{"compound": "YSc3InN5", "space_group": "Imm2", "system": "(010) surface, 6.9 Å film", "method": "GGA-PBE", "CBM depth below vacuum [eV]": 2.97}
{"compound": "beta-TaNO", "space_group": "P21/c", "system": "(001) surface, 10.1 Å film", "method": "HSE06@PBE", "CBM depth below vacuum [eV]": 4.55}